First-principles data

- CoTeI [Pmmn]: r2SCAN+rVV10 unit-cell edge length a 3.772 angstrom, lattice constant b 5.052 angstrom, c 8.275 angstrom, density 6.602 g/cm^3, average nearest-neighbor distance 2.549 angstrom, average layer spacing d$_{avg}$ 8.275 angstrom
- Al$_{6}$BP$_{7}$ [R3m], neutral native P interstitial, 42-atom supercell: DFT-PBEsol (remark: doubtful) total spin moment per cell 0.125 μB, largest local magnetic moment (spin contribution) 0.031 μB
- Be$_{2}$HgZnSe$_{4}$ [Cm], (010) surface, film 3.9 angstroms in thickness: HISS+SOC computed E$_{g}$ (direct) 3.830 eV
- CaPb$_{4}$S$_{5}$ [I4/m], neutral vacant Pb site, 30 atoms per supercell, pure elements as reference: DFT-PBEsol defect formation enthalpy ΔH$_{f}$ 2.5 eV